Within r²SCAN, an In atom (neighbours O at 2.02, 2.10, 2.20, 2.21 and 2.26 Å; nearest metal Ga at 3.16 Å; 2.41 Å from the defect) at an O vacancy (charge +1; the missing O was bonded to 3 In and 1 Ga; nearest metals Ga at 1.9 Å, In at 2.1 Å, In at 2.4 Å, In at 2.5 Å and In at 3.7 Å) in amorphous oxide of In and Ga in the atomic ratio 3:1 (remark: not checked against measurements; a learned potential made the glass; this method's Ga and In couplings were 30 to 70% too small in two measured radicals; the isotropic part lacks core polarization; this form is never the stable one in HSE06) is found to have a ¹¹⁵In isotropic hyperfine coupling constant of 70.5 MHz, a principal ¹¹⁵In hyperfine coupling constant of least magnitude of 66.3 MHz, a ¹¹⁵In hyperfine coupling tensor principal component (intermediate in magnitude) of 67.8 MHz and a largest-magnitude eigenvalue of the In-115 hyperfine matrix of 77.5 MHz. Within r²SCAN, an O atom (neighbours Ga at 1.81 Å (which has 5 O), Zn at 1.93 Å (4 O), Zn at 1.96 Å (4 O); 3.48 Å from the defect) at an O vacancy holding one H (charge +1; as H on metal; the missing O was bonded to 1 Ga and 3 Zn; nearest metals Ga at 1.9 Å, Zn at 2.1 Å, Zn at 2.7 Å, Zn at 3.3 Å and Zn at 3.4 Å) in amorphous InGaZnO4 of low density (5.53 g/cm³) (remark: not checked against measurements; a learned potential made the glass; without the cell's charged background, about 0.2 eV higher per unit of positive charge; with the core hole its sign may differ) is found to have an O 1s XPS binding energy shift (initial-state approximation) referenced to the mean of all O sites in the defect-free film of -0.82 eV and a defect-induced initial-state shift in the O 1s binding energy of the same atom of -0.35 eV. An Au atom occupying a Hf lattice site (AuHf) in monoclinic HfO₂ (M_tot = 0 μ_B at q = +1, M_tot = 1 μ_B at q = 0, metastable state at q = 0) was studied in DD-r2SCAN (remark: one charge is never the lowest (negative U); such values missed their lab check), where its 0 K emission peak width (FWHM) for capture of a CBM electron by the +1 charge state equals 0.63 eV. the binding of F⁻ to [CoF₄(H₂O)₂]⁻ in water to give [CoF₅(H₂O)]²⁻ and H₂O was studied in LC-ωPBE-D3(BJ)/SMD//B3LYP-D4 with no outer waters (remark: the same calculation in ωB97M-V/SMD missed its lab check; the method's mean absolute error on like measurements is 8.8 log units; a species may have a lower form), where its log K for binding at 25 °C equals 7.4. the reaction Co(tmeda)* → Co(CH3N(CH3)CH2CHN(CH3)CH3)* + H* on Al/Co-terminated CoAl(110) (tmeda: tetramethylethylenediamine) was studied in harmonic transition-state theory on optB88-vdW//rev-vdW-DF2 (remark: the same calculation in rev-vdW-DF2 missed its lab check on barriers; the barrier may be too low, as DFT didn't follow the whole path), where its log₁₀ of the forward rate constant kf (s⁻¹) at 200 °C equals 3.1, its log₁₀ of the forward rate constant kf (s⁻¹) at 300 °C equals 4.9, its log₁₀ of the forward rate constant kf (s⁻¹) at 400 °C equals 6.1 and its 300 °C reverse rate constant per site at unit coverages, log10(k/s⁻¹) equals 5.3. Within PBE0-D3(BJ), the gas-phase reaction Al(iPr-amd)Cl2 → Al(CH3)Cl2 + CH3CH(CH3)NC(CH3)NCHCH3 (iPr-amd: N,N'-diisopropylacetamidinate) (remark: the same calculation in ωB97M-V missed its lab check on main-group barriers; the saddle lies below the separated products; a bond opens before this saddle, over an unknown barrier) is found to have a ΔH‡ at 298 K for one step of 246.8 kJ/mol and a one-step entropy of activation (298 K, 1 bar) of -24 J/(mol K). Within binary-encounter-Bethe (BEB) theory on Hartree-Fock orbitals with an ωB97M-V threshold, gaseous SnMe3(CH2SiMe3) (name: trimethyl(trimethylsilylmethyl)tin) (remark: not checked against measurements) is found to have a peak value of the total electron ionisation cross-section Q_ion of 27.4 Å² and an electron kinetic energy at the ionisation cross-section peak (E_peak) of 70 eV. Ni2Si in Pnma (r2SCAN structure, axes b < a < c) was studied in HSE06, where its a-axis ρ₀λ figure of merit in the constant-mean-free-path approximation equals 10.9 ×10⁻¹⁶ Ω m², its resistivity–mean free path product for transport along b, constant-λ approximation equals 12.4 ×10⁻¹⁶ Ω m², its (ρ₀λ)_c, constant mean free path equals 12.8 ×10⁻¹⁶ Ω m² and its ρ·λ (constant-MFP model, with ρ taken as 3/Tr σ) equals 12.0 ×10⁻¹⁶ Ω m². the gas-phase dissociation Mo(C4H6)(CO)4 → Mo(CO)4 + 1,3-C4H6 (ligand: butadiene) was studied in ωB97M-V//ωB97X-D3(BJ) (remark: not checked against measurements), where its bond dissociation energy at 0 K equals 2.13 eV. Within r2SCAN+rVV10, a zero-bias junction of w-Al₀.₆₇Sc₀.₃₃N(0001) with Ti-terminated TiN(111) on both sides (8 cation planes thick, ordered alloy with zigzag chains of the rarer cation, rock-salt TiN strained to fit the film, abrupt single-domain model, with 1/3 N removed for each outermost cation at its top interface, polarized toward the top interface, planes counted from the interface that the polarization points away from) (remark: not checked against measurements; the electrode is strained by up to 5.6%) is found to have a N(EF) in cation plane 1 of 0.050 per eV per cation, a N(EF) in cation plane 2 of 0.0074 per eV per cation, a N(EF) in cation plane 3 of 0.00082 per eV per cation, a N(EF) in cation plane 4 of 0.00014 per eV per cation, a N(EF) in cation plane 5 of 0.00037 per eV per cation and a N(EF) in cation plane 6 of 0.0013 per eV per cation. a single W adatom on Mo(100) was studied in r2SCAN+rVV10 (remark: this method missed its lab check on barriers; the slab's magnetism may be an artefact), where its adatom migration barrier for hopping in the most favourable direction equals 2.243 eV and its Ea for exchange with a surface atom equals 1.535 eV. the Kr–Pb pair (neutral atoms, isolated) (pair energy minus the sum of the isolated-atom energies, lowest state found) was studied in scalar-relativistic CCSD(T) (remark: not checked against measurements; lacks spin-orbit coupling, which matters here), where its E_int at R = 1.1 Å equals 177.9 eV, its E_int at R = 1.2 Å equals 119.5 eV, its E_int at R = 1.3 Å equals 81.78 eV, its E_int at R = 1.4 Å equals 56.70 eV, its E_int at R = 1.5 Å equals 39.62 eV and its E_int at R = 1.6 Å equals 27.81 eV. OH on β-Si₃N₄(0001) with 6.0 F and 6.0 NH per nm² (undissociated, 0.67 molecules/nm²) was studied in RPBE-D3//r2SCAN+rVV10 (remark: not checked against measurements; the gap nearly closes, so it's sensitive to the cell and method; a bond of the surface opens), where its E_ads (negative for stable adsorption) equals -0.79 eV. The reaction Ge2H6(g) → GeH3* + GeH3* (dissociative adsorption) at the two atoms of the upper terrace's last dimer (bare Si and bare Si) on stepped silicon (001)-(2×1) surface, rebonded SB edge structure, all other surface sites capped by H (cell cross-section 4.73 nm² parallel to the surface) was studied in HSE06-D3(BJ)//r2SCAN+rVV10 (remark: not checked against measurements; other bonds change too; the product isn't quite the equation's), where its reaction energy relative to the separated reactants equals -1.39 eV. gaseous SiH3SiH⁺ (doublet, cation of: silylsilylene) was studied in ωB97X-D3(BJ), where its Hirshfeld charge at the Si center equals 0.64 e, its Hirshfeld atomic charge of the terminal H on the Si centre equals 0.00 e, its Hirshfeld (stockholder) charge q on the silyl ligand equals 0.35 e, its Hirshfeld spin population on the central Si atom equals 0.76, its Hirshfeld Nα − Nβ for the terminal H on the central Si equals 0.05 and its Hirshfeld spin on the silyl ligand equals 0.18. the gas-phase reaction P(NiPr2)3 → PH(NiPr2)2 + iPrN=CMe2 was studied in transition-state theory on ωB97M-V//PBE0-D3(BJ) (remark: not checked against measurements), where its log10(k∞/s⁻¹) at 200 °C equals -22.6, its log10(k∞/s⁻¹) at 300 °C equals -16.2 and its log10(k∞/s⁻¹) at 400 °C equals -11.7. Within harmonic transition-state theory on r2SCAN+rVV10//rev-vdW-DF2, BH₂OC(CH₃)(CHC(CH₃)(O))(ads) → BHOC(CH₃)(CHC(CH₃)(O))(ads) + H(ads) on Ru(101̄1) (remark: the same calculation in rev-vdW-DF2 missed its lab check on barriers; further bonds break past the saddle) is found to have a log₁₀ of the forward rate constant kf (s⁻¹) at 200 °C of 13.0, a log₁₀ of the forward rate constant kf (s⁻¹) at 300 °C of 13.1, a log₁₀ of the forward rate constant kf (s⁻¹) at 400 °C of 13.1, a 300 °C reverse rate constant per site at unit coverages, log10(k/s⁻¹) of 8.7 and a log10 of the reaction probability per gas-surface collision at 300 °C of 0.0. Within B2GP-PLYP-D3(BJ)//ωB97X-D3(BJ), the gas-phase dissociative ionization e⁻ + SiBr(OMe)2 → Si(OMe)2⁺ + Br + 2 e⁻ (remark: not checked against measurements) is found to have a thermochemical threshold Eth(0 K) of 10.49 eV. Within harmonic transition-state theory on optB88-vdW//rev-vdW-DF2, the dissociation of adsorbed HCOO into adsorbed HCO and O on Ni(111) (remark: the same calculation in rev-vdW-DF2 missed its lab check on barriers) is found to have a log₁₀ of the forward rate constant kf (s⁻¹) at 200 °C of 1.3, a log₁₀ of the forward rate constant kf (s⁻¹) at 300 °C of 3.2, a log₁₀ of the forward rate constant kf (s⁻¹) at 400 °C of 4.6 and a 300 °C reverse rate constant per site at unit coverages, log10(k/s⁻¹) of 6.1. One H2 molecule in densified amorphous SiO2 (at one cell's bottleneck, in a ring of 10 Si and 10 O atoms, centred 1.84 Å from the nearest atom of the undisturbed glass, closest contact H to O 2.16 Å) was studied in PBE0-D3(BJ) on r2SCAN+rVV10 geometries (remark: not checked against measurements; the glass is a bond-switching model), where its activation energy of permeability (peak of the lowest-barrier path across the glass, gas-phase reference) equals 0.68 eV and its diffusion energy barrier ΔE_diff (top of the easiest pathway through the glass, with the lowest-energy site as zero) equals 0.79 eV. (In, Nb) co-doped monoclinic HfO₂ (P21/c) with 6.25% In and 6.25% Nb on the cation sites (zero external stress, random alloy modelled by one Hf₂₈In₂Nb₂O₆₄ SQS) was studied in HSE06 on r2SCAN+rVV10 geometries (remark: not checked against measurements), where its theoretical energy band gap (counting any defect levels) equals 4.58 eV. Within ωB97X-D3(BJ), gaseous PtF2⁻ (doublet, anion of: platinum difluoride) is found to have a zero-point energy of 0.084 eV. the Na–Ta pair (neutral atoms, isolated) (lowest state identified, atoms colliding head-on, vs. initial relative kinetic energy) was studied in scalar-relativistic MP2 (remark: not checked against measurements; lacks spin-orbit coupling, which matters here), where its internuclear separation at closest approach for E = 30 eV equals 1.277 Å and its internuclear separation at closest approach for E = 100 eV equals 0.978 Å. Within r2SCAN+rVV10, a surface Ir atom (bonded to 9 Ir; 1.3 Å below the surface's top heavy atom; one of 4 alike) of Ir(111), with a quarter layer of O in fcc hollows (2×2) is found to have a d_min(Ir–Ir) of 2.68 Å and a d_max(Ir–Ir) of 2.71 Å.